First-principles data

crystal, space group, system, theory, remark, result
NaAg2AsO4, I-42m, "(100) surface, 7.4 Å film", r2SCAN meta-GGA, -, calculated band gap 0.78 eV
Ba1 Ga2 Ge1 In1, "C2, no. 5", "(1 0 0) surface plane, 9.7 Å film", DFT-LDA, doubtful, mean density of states in a window of roughly ±0.2 eV centred on EF 0.375 states/eV per atom
SrCaZr2O6, I-42m, -, r2SCAN0, -, calculated band gap 6.51 eV
F4 K1 O2 Os1 Rb1, "Cm, no. 8", -, SevenNet-0 (machine-learned potential), -, Hill shear modulus 12.36 GPa; modulus of elasticity (Hill average) 31.95 GPa; ω_max(Γ) of the simulation cell 907.5 cm⁻¹; alloy formation enthalpy from the C2/m parent compounds K2OsO2F4 and Rb2OsO2F4 1.803 meV per atom; Hill-averaged Poisson ratio 0.292; isotropic aggregate VP 2.982 km s⁻¹
Hf1 Pt2 S3 Se3, "P3m1, no. 156", "Br-for-S substitution (Br_S) (site 1 of 3), 1 in 12", MACE-MPA-0+D3(BJ) (machine-learned potential), -, substitution energy 0.50 eV
Eu1 Sn2 Zn2, "P4/nmm, no. 129", -, MACE-MPA-0 (machine-learned potential), -, volume 24.3 Å³/atom
Co3 Ni3 Pd2, "R3m, no. 160", "(11-20) surface plane, 3.8 Å film", r2SCAN meta-GGA, doubtful, spin polarization around the Fermi energy -54.49 %
Mo2 Ni1 Ru3, "P-6m2, no. 187", "(11-20) surface plane, 6.8 Å film", r2SCAN meta-GGA, -, mean density of states in a window of roughly ±0.2 eV centred on EF 0.912 states/eV per atom; spin polarization around the Fermi energy -8.01 %; max. atomic spin moment ms 0.721 μ_B